| formula | space group | system | method | result |
|---|---|---|---|---|
| Mo5Ti2Ta | P42/mmc | - | DFT (PBEsol) | ΘD (elastic) 329.2 K |
| Ca2Nb2O7 | Fd-3m | Te substituting for Ca, 1 in 8 | DFT (PBEsol) | cell spin magnetic moment 2 μB |